Calculated properties

Calculations on Pb2Cd(PO4)2 (No. 15) with r2SCAN+rVV10 yield a hole mass in the lightest direction of 3.20 mₑ, a hole mass in the heaviest direction of 4.49 mₑ, a density-of-states mass of the holes of 8.15 mₑ, a holes' distance to the next band at their edge of 0.14 eV, a holes' least distance to the next band, among the states near their edge of 0.04 eV and a distance from the holes' edge to the other spin's of 0.00 eV.